First-principles data

hydroxylated monoclinic HfO2(-111) surface (2.3 terminal OH/nm², 2.3 bridging OH/nm²), Cl atom (bonded to Hf of the surface) of intact adsorbed SiH3Cl, adsorbate coverage of 0.76 per nm² by r2SCAN ΔSCF on r2SCAN+rVV10 geometries (remark: its lab check passed, but had no case like this; partly dissociated, with a bond stretched by over 18%; at best metastable, as a reacted form is lower) → Cl 2p3/2 core ionization energy (relative to the vacuum level of the surface with no adsorbate, calibrated using one experimental peak) 203.39 eV
gas-phase formation of AlH2F and HF from AlHF2 and H2 by protonolysis by ωB97X-D3(BJ) → ΔS_r(T = 298 K, P = 1 bar) 19.5 J/(mol K), zero-point energy correction to the reaction enthalpy 7.5 kJ/mol
a-InZnO (In:Zn = 5:1), Zn atom (bonded to 5 O at 2.03 to 2.20 Å), quenched structure 3, no defects by r2SCAN (remark: such values missed their lab check; a learned potential made the glass) → nuclear quadrupole coupling constant C_Q of ⁶⁷Zn 18.2 MHz, η_Q 0.82
clean α-Al2O3(1-102) surface, ordered monolayer of the carboxylic acid C19H38O2 (R-COOH → RCOO* + H*, R = octadecyl, H* on a surface anion) by r2SCAN+rVV10 on rev-vdW-DF2 geometries (remark: not checked against measurements; a small difference, which magnifies errors) → reaction energy per additional molecule as coverage goes from 2.74 to 4.11 nm⁻² (negative if favourable) -5.3 eV
Mo(110) with half a monolayer of O adsorbed at three-fold hollows in a (2×1) pattern, C atom (in C9H24HfN3; bonded to 2 H, N and C; one of 3 alike) of reacted Hf(NEtMe)4 (split into C9H24HfN3 (on Mo and O) and C3H8N (on Mo)), adsorbate coverage of 0.55 per nm² by PBEsol ΔSCF on r2SCAN+rVV10 geometries (remark: not checked against measurements; other products may be lower; the hole is probably overscreened in this small cell; a charge-transfer final state, so the main line may lie higher) → core-level C 1s binding-energy shift (relative to C bonded to 2 H, N and C in gaseous Hf(NEtMe)4, after adding the adsorbate-free surface's work function) 0.26 eV
clean β-Ga2O3(010) surface, surface Ga atom (bonded to 3 O, and to Cl of the adsorbate; level with the adsorbate-free surface's top heavy atom; one of 3 alike) beside reacted SiH2Cl2 (split into SiH2 (on O) and 2 × Cl (on Ga)), adsorbate coverage of 0.73 per nm² by HSE06 ΔSCF on r2SCAN+rVV10 geometries (remark: its lab check passed, but had no case like this; the surface is metastable, as it has a lower form; its calibration, in a metal, may not carry over; other products may be lower) → Ga 2p3/2 core ionization energy (relative to the vacuum level of the surface with no adsorbate, calibrated using one experimental peak) 1123.88 eV
niobium monocarbide (Fm-3m), Cl bound to the C vacancy by RPBE on rescaled r2SCAN geometries (remark: not checked against measurements; the small cell strains the interstitial, raising its energy) → log₁₀(N_vac/N_host) for a trapped Cl fraction of 0.5 at T = 100 °C -59.7, log₁₀(N_vac/N_host) for a trapped Cl fraction of 0.5 at T = 400 °C -32.5, log₁₀(N_vac/N_host) for a trapped Cl fraction of 0.5 at T = 800 °C -19.9
BNH3F3(s), molecular crystal of Pbca symmetry, primitive cell containing 8 formula units by r2SCAN+rVV10//rev-vdW-DF2 (remark: the same calculation in rev-vdW-DF2 missed its lab check on differences between like compounds; melting and decomposition are ignored; the molecule's bonding changes as it leaves the crystal) → common logarithm of the equilibrium vapor pressure in Pa at 25 °C -7.7, common logarithm of the equilibrium vapor pressure in Pa at 175 °C -0.3, common logarithm of the equilibrium vapor pressure in Pa at 225 °C 1.1, common logarithm of the equilibrium vapor pressure in Pa at 275 °C 2.3, sublimation temperature at 1 Torr vapor pressure 540 K
amorphous In-Ga-Zn oxide (In:Ga:Zn = 3:2:1), Ga atom (neighbours O at 1.84, 1.86, 1.93, 2.08 and 2.09 Å; nearest metal Ga at 2.99 Å), defect-free, quenched sample 8 by LAK ΔSCF on r2SCAN geometries (remark: not checked against measurements; a learned potential made the glass) → Ga 2p core-level binding energy shift relative to the Ga average in the defect-free film -0.12 eV
monoclinic ZrO2 (P21/c), Mn on Zr's site, net spin 1 μB at charge +2 and 2 μB at charge +1 by HISS (remark: the spin is unsure; may be a broken-symmetry spin state; the host itself traps this carrier about as well; this method missed its lab check) → (2+/+) charge transition level above the VBM 0.88 eV, (2+/+) charge transition level below the CBM 5.26 eV
amorphous In-Zn oxide (In:Zn = 2:1), O atom (neighbours In at 2.21 Å (which has 5 O), In at 2.29 Å (5 O), In at 2.31 Å (5 O), In at 2.39 Å (5 O); 1.84 Å from the defect) at an O vacancy (charge +2; the missing O was bonded to 4 In and 1 Zn; nearest metals In at 2.3 Å, In at 2.3 Å, Zn at 2.4 Å, In at 2.4 Å and In at 2.5 Å) by LAK ΔSCF on r2SCAN geometries (remark: not checked against measurements; a learned potential made the glass; without the cell's charged background, about 0.2 eV higher per unit of positive charge) → O 1s core-level binding energy shift relative to the O average in the defect-free film 0.53 eV
reaction Ru(cymene)(chd)* → Ru(cymene)* + chd* on Ru(10-15) precovered with 5.9 CO per nm², 1.69 nm² cell, chd: 1,3-cyclohexadiene, cymene: p-cymene by rev-vdW-DF2 (remark: this method missed its lab check on clean surfaces' barriers) → transition-state energy relative to that on the clean surface, both referenced to the gas phase 1.42 eV
wurtzite AlN(0001) film sandwiched between Ti-terminated TiN(111) electrodes under short-circuit conditions, 8 cation planes thick, rock-salt TiN strained to fit the film, abrupt single-domain model, with 1/3 N added for each outermost cation at its top interface, at the top electrode by TASK on r2SCAN+rVV10 geometries (remark: the same calculation in r2SCAN+rVV10 missed its lab check; includes any change in the interface's bonding) → n-type Schottky barrier for P away from the electrode relative to P toward it -0.03 eV
Q³ α-cristobalite SiO2(101) surface (4.9 SiOH nm⁻²), band of the O-C stretch of CH bonded to two C and O (mixed with the rock of CH3 bonded to C; the higher in wavenumber of 2 such; one mode per cell) at the reacting site after the step O-SiMe3* + [AlMe2(OiPr)]2 → O-Al2Me3(OiPr)2* + SiMe4 (earlier: SiMe3(NMe2) binds at O-H and loses NMe2 as HNMe2), in-plane cell area of 1.6 nm² by PBEsol (remark: such values missed their lab check in r2SCAN+rVV10; the product may have lower forms) → harmonic frequency 988 cm⁻¹
a free-standing (110) film of 4 cation layers cut from rutile (P42/mnm) TiO2, 2×1 cell, with 1 × (3 O replaced by 2 N) on each face per 38 Å² cell by HSE06 on r2SCAN+rVV10 geometries (remark: not checked against measurements; the k-mesh can miss a band edge) → ionisation energy I (mean of top and bottom faces) 7.19 eV, χ (mean of both faces) 3.87 eV, theoretical band gap (counting any surface states) 3.32 eV
A-lanthana, nickel-for-lanthanum substitution, spin-polarized, total moment 2 μB at charge state -1 and 1 μB at charge state -2, not the lowest-energy structure but a metastable one at charge state -2 by HSE06 (remark: it has rearranged away from the named sites; one vibration describes it poorly; such values missed their lab check) → HR factor, q = -1, starting at the q = -2 geometry 42, effective vibrational quantum ħΩ at charge -1 along the generalized coordinate Q between charge states -1 and -2 30 meV, HR factor, q = -2, starting at the q = -1 geometry 80, effective vibrational quantum ħΩ at charge -2 along the generalized coordinate Q between charge states -1 and -2 17 meV
praseodymium-doped ZrO2 in the polar Pca2_1 phase, Pr on 6.25% of cation sites with compensating V_O on 1.56% of O sites, 0 GPa, one Zr30Pr2O63 quasirandom supercell, spatially uniform +P to −P switching, tetragonal pathway by r2SCAN+rVV10 → anion switching displacement relative to the cations (mean) 0.517 angstrom, effective charge of an anion over its travel -1.97 e
orthorhombic Hf0.5Zr0.5O2(100) on amorphous SiO2, Si atom (bonded to 3 O at 1.60 to 1.75 Å and 1 Hf at 2.96 Å; 1.3 Å from the defect's centre; 0.2 Å into the amorphous SiO2 from the interface) at an O vacancy (charge 0; 0.4 Å into the orthorhombic Hf0.5Zr0.5O2 from the interface) in a stack by PBEsol ΔSCF on HSE06 geometries (remark: atoms' shifts narrowly missed their lab check; one small model of the interface; the alloy is an ordered stand-in; the frozen core made Si's shifts 12% too large in test molecules) → Si 2p chemical shift relative to the same atom in the absence of the defect -1.08 eV, initial-state Si 2p binding energy shift relative to the same atom in the defect-free structure -0.56 eV, final-state term of ΔE_B(Si 2p) relative to the same atom in the defect-free model -0.52 eV
Cu at the Σ9 (221)[1-10] symmetric tilt grain boundary in fcc Ir, substituted for Ir, areal solute concentration 1.13 atoms/nm² by PBEsol + Landauer transport (remark: the same calculation in r2SCAN missed its lab check on pure metals' clean boundaries; may not be converged) → excess specific resistance relative to the clean boundary 0.015 fΩ m², RA product 0.625 fΩ m², electron reflection coefficient R (mean) 55.2 %, ballistic Landauer conductance per unit area 0.8840 ×10¹⁵ S/m²
diamond-cubic Ge (Fd-3m), Bi on Ge's site next to C on Ge's site, net spin 0 μB at charge +1 and 1 μB at charge 0 by HISS (remark: from an extrapolated curve; such values missed their lab check) → lattice relaxation energy in charge state 0, starting from the relaxed structure of charge state +1 0.29 eV, HR factor, q = 0, starting at the q = +1 geometry 21
reaction Ni(tmeda)Cl2* → Ni(tmeda)Cl* + Cl* on Ni/Si-terminated NiSi(010) (axes b < a < c), tmeda: tetramethylethylenediamine by optB88-vdW//rev-vdW-DF2 (remark: this method puts whole depositions too far uphill) → Δ_rE for separately adsorbed species -0.71 eV
4H-silicon carbide, vanadium-for-silicon substitution neighboring a phosphorus-for-silicon substitution, 4H polytype, charge +1, spin 1/2, on the quasi-cubic site of Si and the quasi-cubic site of Si, about C1 symmetry, nucleus: Si with 4 C at 1.88 to 1.90 Å, 3.13 Å from the atom with the most spin, mean of 2 alike by r2SCAN on HSE06 geometries (remark: the isotropic part lacks core polarization) → ²⁹Si isotropic hyperfine coupling constant -25.3 MHz, ²⁹Si anisotropic HFCC A_aniso (A∥ = A_iso + 2A_aniso) -1.27 MHz
otherwise H-covered Si(110), loss peak (mostly the Si-H stretch of SiH bonded to three Si) in the infrared difference spectrum (after less before, reacting groups only, field normal to the surface, 20 cm-1 line width) of the step SnCl4(g) → SnCl3* + Cl* (at two bonded surface atoms (bare Si and bare Si)), 1.3 nm² cell by r2SCAN+rVV10 (remark: the product may have lower forms) → harmonic frequency 2143 cm⁻¹
decomposition of CHOH* into HCO* and H* over Si/Ti-terminated TiSi2(131) in the C54 phase (lattice constants ordered a < b < c) by r2SCAN+rVV10//rev-vdW-DF2 (remark: the same calculation in rev-vdW-DF2 missed its lab check) → activation energy (E_a) relative to the adsorbed reactant state 0.60 eV
clean Rh(111), ordered monolayer of the phosphonic acid C6H7O3P (R-PO(OH)2 → RPO3* + H2, R = phenyl), 2-molecule cell, 4.6 molecules/nm² by rev-vdW-DF2 (remark: not checked against measurements) → monolayer formation energy per molecule from the uncoated substrate and the vapor (negative values favorable) -1.13 eV, areal reaction energy ΔE/A (uncoated surface and gas as reference, ΔE < 0 favorable) -5.2 eV/nm², surface work function prior to functionalisation 5.46 eV
atomic H adsorbed on Co/Si-terminated CoSi(100) precovered with 5.1 I per nm², 1.17 nm² cell by optB88-vdW//rev-vdW-DF2 (remark: the same calculation in rev-vdW-DF2 missed its lab check on clean surfaces; the search may have missed a lower arrangement of the layer) → H2(g)-referenced formation energy -0.08 eV, weakening of adsorption relative to the clean surface (positive if weaker) 0.11 eV
a Ge dangling bond (backed by three Ge) near the interface of HfO2 on Ge(001), 0.7 Å into the Ge from interface 2, the lower (001) face of Ge against HfO2, total charge 0, reaction: Ge• + HF → Ge-F + H by r2SCAN (remark: one path at one site in one model; the released atom ends up bonded, not free; not checked against measurements) → formation energy of the initial state from the neutral dangling bond and gas-phase HF -0.78 eV, ΔE_TS vs. DB⁰ + HF(g) -0.71 eV
a-InGaO (In:Ga = 1:2), Ga atom (bonded to 4 O at 1.82 to 1.87 Å), quenched structure 6, no defects by HSE06 on r2SCAN geometries (remark: such values missed their lab check; a learned potential made the glass) → ⁷¹Ga C_Q -19.9 MHz
β-Si3N4(0001) functionalized with 6.0 NH2 and 6.0 NH per square nanometer, reaction Ta-N-H* + TiCl4 → Ta-N-TiCl3* + HCl (next cycle's ligand exchange; following N-H* + TaCl5 → N-TaCl4* + HCl and then N-TaCl4* + NH3 → N-TaCl3(NH2)* + HCl and then N-TaCl3(NH2)* + NH3 → N-TaCl2(NH2)2* + HCl and then N-TaCl2(NH2)2* + NH3 → N-TaCl(NH2)3* + HCl and then N-TaCl(NH2)3* + NH3 → N-Ta(NH2)4* + HCl; the grafted Ta is bonded to one NH of the surface), in-plane supercell area of 1.50 nm² by HSE06-D3(BJ)//r2SCAN+rVV10 (remark: r2SCAN+rVV10 missed its lab check on barriers; a higher saddle may lie on the way; the saddle covers only a later part of the step; the saddle covers only part of the step) → backward activation energy from the adsorbed product complex 0.06 eV
Ge atom migration along the coincidence-matched Cu(111)/TiN(111) heterointerface with Ti-terminated TiN, 4:3 supercell match, relative rotation 30°, with the strain (-2.4% and -2.4%) applied to TiN by r2SCAN (remark: this method missed its lab check; an idealized interface) → ΔE for moving the solute from its most stable bulk Cu site to the segregation site (negative = downhill) -0.57 eV
amorphous Ga-Zn oxide (Ga:Zn = 1:2), Zn atom (bonded to 4 O; 3.88 Å from the defect) at interstitial H (charge -1; as H on metal; nearest metals Zn at 1.6 Å, Zn at 1.8 Å, Ga at 3.2 Å, Ga at 3.4 Å and Zn at 3.5 Å) by r2SCAN (remark: such values missed their lab check; a learned potential made the glass; usually not the lowest form at this charge; includes a lasting rearrangement of the glass; the sign means little, as η is near 1) → nuclear quadrupole coupling constant C_Q of ⁶⁷Zn 11.5 MHz, η_Q 0.94
barium-doped Hf0.5Zr0.5O2 in the polar Pca2_1 phase, Ba on 3.12% of cation sites with compensating V_O on 1.56% of O sites, film constrained in plane to the (001) net of the polar phase, biaxially strained by +3%, own lowest-energy orientation, alloy modeled by one Zr16Hf15BaO63 SQS by PBEsol (remark: not checked against measurements) → smallest pseudocubic lattice constant 4.954 angstrom, intermediate-length cell edge in the pseudocubic setting 5.188 angstrom, longest pseudocubic lattice constant 5.420 angstrom